1. CSi (F-43m), Se_Si at the (111) intrinsic stacking fault, charge state 0: HSE06 on r²SCAN geometries (VASP) (remark: not checked against measurements; the charge may not stay on the guest; a lower structure may be missing) segregation energy (on the site nearest the fault plane, negative if bound) -0.085 eV
2. SZn (F-43m), Cu_Zn at the (111) intrinsic stacking fault, charge state -1: PBEsol on r²SCAN geometries (remark: not checked against measurements) segregation energy (on the site nearest the fault plane, negative if bound, from the side of the polar fault on which the guest's energy is lower) 0.036 eV, segregation energy (on the lowest site near the fault, negative if bound, from the side of the polar fault on which the guest's energy is lower) 0.001 eV
3. Ti (P6_3/mmc), titanium vacancy at the (0001) I2 stacking fault: PBEsol on r²SCAN geometries (remark: not checked against measurements) segregation energy (on the site nearest the fault plane, negative if bound) 0.022 eV, segregation energy (on the lowest site near the fault, negative if bound) -0.047 eV
4. Pt (Fm-3m), Pt-site Hf at the energy barrier top for 1/6[11-2] shear on (111): RPBE on r²SCAN geometries (remark: not checked against measurements) segregation energy (on the site nearest the fault plane, negative if bound) -0.098 eV, segregation energy (on the lowest site near the fault, negative if bound) -0.122 eV
5. Ag (Fm-3m), Mg substituting for Ag at the (111) coherent twin boundary: PBEsol on rescaled r²SCAN geometries (VASP) (remark: not checked against measurements) segregation energy (on the site nearest the fault plane, negative if bound) -0.015 eV
6. B_Al defect in the topmost plane of the Al-terminated (100) surface of NiAl: BEEF-vdW on rescaled rev-vdW-DF2 geometries (remark: the same calculation in rev-vdW-DF2 missed its lab check on pure metals) segregation energy (from the like site 5.7 Å deep, negative if this site is favored) -1.17 eV